With HSE06, we obtain for FrCdCl3 (space group P6_3/mmc, No. 194) a calculated smallest direct gap of 5.033 eV. Calculations on Zr2NiAg (space group Fm-3m, No. 225) with PBEsol yield a density of states within about 0.2 eV of the Fermi level of 1.298 states/eV per atom, a mean Fermi velocity of 3.190 10⁵ m/s, a shear modulus (Hill average) of 10.41 GPa, a Young's modulus (Hill average) of 30.45 GPa, an elastic constant C11 of 139.8 GPa and an elastic constant C12 of 134.4 GPa.